TM gives Ag substituting for Pd in TaPdCu4 [F-43m] (1 in 4) a substitution energy of 1.14 eV.
DFT-PBEsol predicts that gold at the nickel position (site 2 of 3) in As3 Ni4 Y2 Zn1 [C222, orthorhombic] (1 in 12) has a substitution energy of 1.01 eV.
DFT-HSE06 gives tin at the indium position in In3 Rh2 Sc3 [P-62m, hexagonal] (1 in 9) (remark: doubtful: it includes the strain energy of another functional's geometry) a substitution energy of -0.26 eV.
DFT-r2SCAN gives cadmium at the gallium position in Ga2 Pt9 Ta1 [P4/mmm, tetragonal] (1 in 8) a substitution energy of 0.68 eV.
MS0 gives germanium at the aluminum position (site 1 of 2) in Al3 Ga1 In2 Sb6 [Pmm2, orthorhombic] (1 in 6) (remark: doubtful: it includes the strain energy of another functional's geometry) a substitution energy of 1.28 eV.
DFT-r2SCAN gives Si substituting for C (next to 6 Ti) in HfTiGaC [P-3m1] (1 in 8) a substitution energy of 2.83 eV.
rev-vdW-DF2 predicts that palladium at the silicon position in α-Ti3C2Si (1 in 8) (remark: doubtful: it includes the strain energy of another functional's geometry) has a substitution energy of 0.83 eV.
DFT-PBEsol predicts that cadmium at the calcium position in Ca1 S2 Sc1 [R-3m, rhombohedral] (1 in 7) has a substitution energy of 3.65 eV.
MACE-MPA-0 (machine-learned potential) gives iron at the nickel position in Ni1 Si2 V2 [C2/m, monoclinic] (1 in 6) a substitution energy of 0.38 eV.
DFT-PBEsol gives gallium at the niobium position in A15 Nb3Pt (1 in 24) a substitution energy of -0.17 eV.
DFT-r2SCAN gives manganese at the vanadium position (site 2 of 3) in Ru4 Sc1 V3 [P4/mmm, tetragonal] (1 in 12) (remark: doubtful: the cells may be in different spin or electronic states, so their differences needn't come from the stated change) a substitution energy of -0.83 eV.
rev-vdW-DF2 predicts that gallium at the mercury position (4-fold site) in mercuric sulfide [Pmn2_1, orthorhombic] (1 in 12) has a substitution energy of -1.00 eV.
r2SCAN+rVV10 predicts that Zn substituting for Ni in Ni3CuS8 [R-3] (1 in 6) (remark: doubtful: it includes the strain energy of another functional's geometry) has a substitution energy of -1.69 eV.
DFT (LDA) gives aluminum at the tin position in Ge9 Sn1 [I-4m2, tetragonal] (1 in 5) a substitution energy of -0.07 eV.
WC predicts that antimony at the nickel position (site 2 of 2) in Ca1 Ni4 O8 [R-3m, rhombohedral] (1 in 8) (remark: doubtful: it includes the strain energy of another functional's geometry) has a substitution energy of -0.53 eV.
SevenNet-0 (machine-learned potential) predicts that P substituting for Se (site 2 of 2) in Ti3S4Se2 [P3m1] (1 in 8) (remark: doubtful: it includes the strain energy of another functional's geometry) has a substitution energy of 1.28 eV.